{"formula": "fcc samarium metal", "xc": "r²SCAN", "reflectance at 450 nm [%]": 56, "reflectance at 550 nm [%]": 59, "reflectance at 633 nm [%]": 62, "reflectance at 650 nm [%]": 63}
{"formula": "strontium palladium indium germanide Sr2Pd6InGe", "sg": "No. 12", "xc": "r²SCAN", "reflectance at 450 nm [%]": 55, "reflectance at 550 nm [%]": 51, "reflectance at 633 nm [%]": 50, "reflectance at 650 nm [%]": 49}
{"formula": "Hf4InC3", "sg": "P63/mmc", "xc": "r²SCAN", "reflectance at 450 nm [%]": 45, "reflectance at 550 nm [%]": 49, "reflectance at 633 nm [%]": 52, "reflectance at 650 nm [%]": 52}
{"formula": "La2In3Si2", "sg": "C2/m", "xc": "r²SCAN", "reflectance at 450 nm [%]": 55, "reflectance at 550 nm [%]": 58, "reflectance at 633 nm [%]": 60, "reflectance at 650 nm [%]": 61}